Computed values

rev-vdW-DF2 predicts that an ordered monolayer of the amine C4H11N (R-NH2 → RNH2*, R = butyl) on bare Cu(100) (5.26 molecules per nm², 2 per cell) (remark: not checked against measurements) has an energy of reaction per attached molecule starting from the unfunctionalised substrate and the gas (negative if downhill) of -0.83 eV, a monolayer formation energy per unit area from the uncoated surface and the gas (negative if favourable) of -4.4 eV/nm² and a work function of the bare surface of 4.81 eV.
r²SCAN predicts that an O atom (bonded to 3 In and 1 Zn; 3.05 Å from the defect) at an O vacancy (charge 0; the missing O was bonded to 2 In and 1 Ga; nearest metals In at 1.7 Å, In at 2.3 Å, Ga at 2.4 Å, Ga at 3.1 Å and Zn at 3.5 Å) in amorphous In-Ga-Zn oxide (In:Ga:Zn = 3:1:2) (remark: such values missed their lab check; a learned potential made the glass; it may ionize in a larger cell) has a nuclear quadrupole coupling constant C_Q of ¹⁷O of -2.56 MHz and an electric field gradient asymmetry parameter of 0.28.
HSE06 on r²SCAN+rVV10 geometries predicts that the head-to-tail 90° domain wall on (011) in polar orthorhombic (Pca21) HfO2 (a twin that exchanges b and c, by the operation (-a,c,b)) (remark: not checked against measurements) has a domain wall formation energy per unit area of 593.1 mJ/m² and an Em of the whole wall for one step, with O retained in its cation tetrahedron of 118.3 mJ/m².
detailed balance with unit sticking on optB88-vdW//rev-vdW-DF2 gives surface-bound SiBr3CH3 on silicon-terminated TaSi2(10-12) (remark: the same calculation in rev-vdW-DF2 missed its lab check on binding energies) a log10(k_des/s⁻¹) at 200 °C of 10.7, a log10(k_des/s⁻¹) at 300 °C of 11.7 and a log10(k_des/s⁻¹) at 400 °C of 12.4.
harmonic transition-state theory on RPBE//rev-vdW-DF2 predicts that the surface reaction MoO2(NH)Cl2(ads) → MoO2(NH)Cl(ads) + Cl(ads) on the Mo/N-terminated (001) plane of β-Mo2N (remark: the program warned about an electronic state) has a log10 kb (s⁻¹ per site, unit coverages) at 300 °C of 5.0.
rev-vdW-DF2//r²SCAN+rVV10 predicts that the reaction [C5H13O2Si]* + Ru(dmbd)(CO)3 → [C5H13O2Si]Ru(dmbd)(CO)2* + CO (Ru(dmbd)(CO)3 = tricarbonyl(2,3-dimethylbutadiene)ruthenium) at a full inhibitor layer of trimethoxy(propyl)silane (bound by Si(nPr)(OMe)3 + H* → SiC5H13O2* + CH4O; 2.8 per nm²), less one molecule per cell, on OH-terminated amorphous SiO2 (4.1 OH nm⁻²) (surface cell area 1.45 nm²) (remark: not checked against measurements; one patch of a glass that a learned potential made; the slab has a lower form) has a ΔE, separated reactants → adsorbed products of 1.07 eV and an energy of the separated products relative to the separated reactants of 1.20 eV.
r²SCAN gives S substituting for Si at the (110) antiphase boundary in SiC (F-43m) (translated along the interface relative to the ideal geometry, total charge 0) a shortest interatomic distance from S at the site adjacent to the fault plane (closest site) of 1.808 angstrom, a S nearest-neighbour distance far from the fault plane of 1.802 angstrom and a relaxation volume at a bulk-like site far from the fault plane of 1.9 Å^3.
r²SCAN predicts that an O atom (bonded to 1 Ga and 3 Zn; 3.16 Å from the defect) at an O vacancy holding one H (charge +1; as H on metal; the missing O was bonded to 2 Ga and 1 Zn; nearest metals Ga at 1.7 Å, Zn at 1.8 Å, Ga at 2.1 Å, Zn at 3.6 Å and In at 3.6 Å) in amorphous InGaZnO4 (cooled at 3 K/ps) (remark: such values missed their lab check; a learned potential made the glass; includes a lasting rearrangement of the glass) has a nuclear quadrupole coupling constant C_Q of ¹⁷O of -2.30 MHz and an electric field gradient asymmetry parameter of 0.60.
r²SCAN+rVV10 gives a parallel bilayer of MoSe2 with its upper layer shifted 5/12 of the cell's long diagonal from AbA AbA stacking (under a vertical pressure of 1 GPa, sites lettered from the bottom, anions in capitals, AbA BcB is at 1/3) (remark: not checked against measurements) an energy (enthalpy) difference with respect to the AbA BcB configuration of 12.10 meV per unit cell, an interlayer gap Δz between the interfacial atomic planes of 3.186 angstrom and a potential step ΔV (upper minus lower vacuum) of -40.4 mV.
r²SCAN+rVV10 predicts that the etch step (*Si)2(*SiH)SnF + HF(g) → (*Si)(*SiH)SnF2 + *SiH (HF breaking the Sn-Si back bond; Sn in place of the reacting Si atom) on H-terminated Si(100)-(2×1) (one H per dimer atom) (cell area 1.18 nm²) (remark: its k-points omit Γ, so the gap may be too wide) has a slab HOMO energy vs. vacuum before the reaction step of -5.59 eV and an E_LUMO − E_vac of the slab before reaction of -3.97 eV.
LAK on r²SCAN geometries gives bulk ZnO (P63mc) in which hafnium occupies 6.25% of the zinc positions (impurity density 2.6×10²¹ cm⁻³) (periodically doped with neutral impurities, r2SCAN cell parameters from before doping, excluding SOC) (remark: not checked against measurements) an energy shift of the top of the valence band on doping, with the cores of the host atoms lined up of 0.045 eV, a remaining spectral weight at the top of the valence band of 67 %, an atom-projected weight of Hf at the valence band edge EV of 0.1 %, an EC(doped) − EC(undoped) with the host cores aligned of -0.138 eV, a fraction of spectral weight preserved at the conduction band edge of 97 % and a Hf contribution to the conduction band minimum of 3.4 %.
LDA on r²SCAN+rVV10 geometries predicts that a metal–ferroelectric–metal stack (P4mm KNbO3 (001) film, VN (001) electrodes, short-circuited) (17 cation planes thick, ending in NbO2, rock-salt VN strained to fit the film, abrupt single-domain model) (remark: the same calculation in HSE06 missed its lab check; sensitive to the k-mesh; carriers spilled into the film in r2SCAN+rVV10, so barriers and fields reflect a pinned band edge, not the interface) has an EC − EF at the interface that the polarisation points away from of -0.37 eV, a φBn at the interface where P points from the film into the electrode of -0.40 eV, a hole barrier height for polarization directed away from the interface of 1.89 eV and a Φp (P pointing toward the interface) of 1.92 eV.
CCSD(T)//ωB97X-D3(BJ) gives the gas-phase dissociative electron attachment e⁻ + BHEt → BH⁻ + C2H5 (remark: not checked against measurements) a thermochemical onset at 0 K of 3.19 eV.
B3LYP-D4/C-PCM gives the third transition state in the aqueous cleavage of the Ge-Ge bond of Ge(OH)2-Ge on an edge of a ten-atom cage cut from germanium and capped with H, as on a (100) face (a cluster model of germanium) by HF (3 further explicit waters, etchant at 1 mol/L, associative path; at this point: H transfer) a Ge–Ge(leaving group) distance of 4.229 angstrom and an imaginary-mode frequency νi (magnitude) of 605 cm^-1.
transition-state theory on rev-vdW-DF2//r²SCAN+rVV10 predicts that the reaction N-[C2H6ClSi]* + Ru(EtCp)2 → N-Ru(EtCp)* + [C2H6ClSi]EtCp (Ru(EtCp)2 = bis(ethylcyclopentadienyl)ruthenium) at a full inhibitor layer of dichlorodimethylsilane (bound by SiMe2Cl2 + H* → SiC2H6Cl* + HCl; 2.6 per nm²), less one molecule per cell, on amorphous Si3N4 with 4.3×10¹⁴ cm⁻² NH2 and 4.3×10¹⁴ cm⁻² NH (1.16 nm² supercell, gas pressure 10 Pa) (remark: not checked against measurements; from a constrained structure, not a true saddle; its edge-sharing tetrahedra may be unusually reactive; one patch of a glass that a learned potential made; the slab has a lower form; with estimated vibrations) has a log10 of the rate constant from the adsorbed state in s⁻¹ at 250 °C of -43.0.
r²SCAN gives an O atom (bonded to 4 In; 3.52 Å from the defect) at interstitial H (charge -1; as a hydroxyl; nearest metals In at 2.3 Å, Zn at 2.3 Å, In at 2.4 Å, In at 2.5 Å and In at 2.9 Å) in In-Zn-O in the amorphous phase (In:Zn at. ratio 2:1) (remark: such values missed their lab check; a learned potential made the glass; it may ionize in a larger cell; metals trap two of the electrons, and in HSE06 such forms are almost never as stable as charge +1; includes a lasting rearrangement of the glass) a nuclear quadrupole coupling constant C_Q of ¹⁷O of -3.21 MHz and an electric field gradient asymmetry parameter of 0.82.
RPBE//rev-vdW-DF2 predicts that the reaction Si2H6* → SiH3SiH2* + H* on Si-terminated C54-TiSi2(111) precovered with 8.8 Br per nm² (1.36 nm² cell) (remark: the surface itself rearranges; the layer rearranges into a higher form than its reference, and a lower one may exist; an adsorbed state may be short-lived; the layer has a lower arrangement that the search missed; the search may have missed a lower arrangement of the layer; may include a further rebuilding of the surface; the layer is metastable) has a reverse activation energy relative to the separately adsorbed products of 0.91 eV.
RPBE//rev-vdW-DF2 predicts that Ti(N(CH3)2)2 adsorbed on Si-terminated TiSi(210) (axes b < c < a) (remark: the same calculation in rev-vdW-DF2 missed its lab check) has an energy of formation from Ti(s), CH4(g), NH3(g) and H2(g) of 3.61 eV.
scalar-relativistic r²SCAN predicts that an isolated pair of neutral Pt and Hg atoms (lowest electronic state found, relative to the separate atoms) (remark: not checked against measurements; lacks spin-orbit coupling, which matters here) has an interaction energy at a separation of 2 Å of 2.556 eV, an interaction energy at a separation of 2.2 Å of 0.019 eV and an interaction energy at a separation of 2.4 Å of -0.773 eV.
rev-vdW-DF2 predicts that the CH adlayer on the Mo/Si-terminated (110) surface of tetragonal MoSi2 (supercell area of 1.25 nm²) (remark: not checked against measurements; the surface itself rearranges) has a mean formation energy per adsorbate at 8.8 per nm², against CH4(g) and H2(g) of 1.47 eV.
RPBE on rescaled r²SCAN geometries gives B at a vacancy trap on the Si sublattice of Ni3Si (Pm-3m) (B neighboring 12 Ni, incl. Si vacancy formation, μ_B from B2H6 with H2 as product, μ_Si from pure Si) (remark: not checked against measurements) an energy of solution ΔE_sol (ZPE not included) of 2.49 eV and a ZPE-corrected solution energy (ZPE from r2SCAN) of 2.11 eV.
harmonic transition-state theory on optB88-vdW//rev-vdW-DF2 gives SiH3F(ads) → SiH3(ads) + F(ads) on Si-terminated Mo5Si3(110) (remark: the same calculation in rev-vdW-DF2 missed its lab check on barriers; it probably has a faster way to split) a decadic logarithm of the forward rate coefficient in s⁻¹ at 200 °C of -0.2, a decadic logarithm of the forward rate coefficient in s⁻¹ at 300 °C of 2.1, a decadic logarithm of the forward rate coefficient in s⁻¹ at 400 °C of 3.7, a log10 kb (s⁻¹ per site, unit coverages) at 300 °C of 0.4 and a log10 of the reactive sticking probability at 300 °C of -4.7.
r²SCAN predicts that β-Ga2O3 (C2/m) with Cl on 2.78% of the O sites (1.6×10²¹ cm⁻³) (periodic array of neutral dopants, site beside 3 Ga (1 of them tetrahedral), at the undoped r2SCAN lattice, site symmetry m, no spin-orbit coupling) (remark: not checked against measurements) has a doped-to-undoped band velocity ratio at the Fermi surface, corrected for supercell band folding of 0.99, a band-unfolding weight on the Fermi surface of 96 %, a fraction of the band's weight on chlorine at the Fermi surface of 1.5 % and a projection of the pristine host band onto the atom the dopant replaces, at the Fermi surface of 1.5 %.
HSE06 + Boltzmann transport with a constant mean free path predicts that CrB-type NiB (at the r2SCAN equilibrium geometry, lattice constants ordered a < c < b) (remark: not checked against measurements) has a transverse Lorentz-force magnetoresistance Δρ/ρ (mean over three axes, B × MFP = 100 T nm) of 0.66 %, a transverse Lorentz-force magnetoresistance Δρ/ρ (mean over three axes, B × MFP = 1000 T nm) of 20 %, a longitudinal orbital MR (three-axis average, field × mean free path = 100 T nm) of 0.59 % and a longitudinal orbital MR (three-axis average, field × mean free path = 1000 T nm) of 13 %.
RPBE//rev-vdW-DF2 predicts that SiH3CH3 adsorbed on Si-terminated IrSi(011) (axes b < a < c) precovered with 3.2 (Cp) per nm² (1.57 nm² cell) (remark: the same calculation in rev-vdW-DF2 missed its lab check on clean surfaces; it may split as it lands; the clean surface's cell may differ in width) has a change in adsorption energy relative to the clean surface (positive = weaker binding) of 0.04 eV.
TASK on r²SCAN geometries predicts that InAs (F-43m) with Sn replacing 3.12% of the In atoms (5.6×10²⁰ cm⁻³) (regular array of uncharged dopant atoms, r2SCAN+rVV10-optimized cell of the undoped host, spin-orbit effects omitted) (remark: not checked against measurements) has a doped-to-undoped band velocity ratio at the Fermi surface, corrected for supercell band folding of 0.94, a band-unfolding weight on the Fermi surface of 72 %, a fraction of the band's weight on tin at the Fermi surface of 7.0 % and a projection of the pristine host band onto the atom the dopant replaces, at the Fermi surface of 1.8 %.
r²SCAN on r²SCAN+rVV10 geometries predicts that a surface Ir atom (bonded to 9 Ir, and to F of the adsorbate; 1.2 Å below the adsorbate-free surface's top heavy atom; one of 3 alike) beside reacted ClF3 (split into Cl (on Ir) and 3 × F (on Ir)) on Ir(111) surface with a 1/4 ML (2×2) oxygen overlayer in fcc hollow sites (surface coverage 0.98 nm⁻²) (remark: other products may be lower) has a ground-state partial charge on Ir from Bader analysis of 0.32 e and a Bader atomic charge q(Ir) in the core-hole final state, hole charge counted of 0.13 e.
RPBE//rev-vdW-DF2 predicts that CH2CHC* → CHCHC* + H* on Ru(10-15) (remark: not checked against measurements) has a reaction energy relative to isolated adsorbed species, without coadsorbate interactions of -0.28 eV.
rev-vdW-DF2//r²SCAN+rVV10 predicts that a rearranged form of fluorinated β-Ga2O3(010), with terminal F and bridging F, after replacing 2.2 O per nm² by 2 F each (1.37 nm² supercell) (remark: a rebuilt layer, which a real surface needn't reach) has a ΔV_vac relative to the unmodified surface, referenced to the bulk-like potential in the slab interior of 0.23 eV.
r²SCAN+rVV10 gives one He atom in amorphous phase of ZrSiO4 (lowest-energy interstitial site of one cell, centre 2.56 Å from the nearest pristine host atom, shortest contact with the host He···O 2.63 Å) (remark: not checked against measurements; a learned potential made the glass) an incorporation energy relative to the isolated gas species (negative if bound) of 0.00 eV and a zero-point energy (ZPE) contribution to the energy of solution of 0.03 eV.
scalar-relativistic CCSD(T) gives the silicon–potassium neutral-atom pair in isolation (lowest-energy state found, with respect to the isolated atoms) (remark: not checked against measurements) an interaction energy at a separation of 1 Å of 83.19 eV, an interaction energy at a separation of 1.1 Å of 55.21 eV, an interaction energy at a separation of 1.2 Å of 36.79 eV, an interaction energy at a separation of 1.3 Å of 24.78 eV, an interaction energy at a separation of 1.4 Å of 17.01 eV and an interaction energy at a separation of 1.5 Å of 11.91 eV.
ωB97M-V//ωB97X-D3(BJ) predicts that the gas-phase dissociative ionization e⁻ + MoF4Cl2 → MoF4Cl + Cl⁺ + 2 e⁻ (remark: not checked against measurements) has a thermochemical onset at 0 K of 14.52 eV.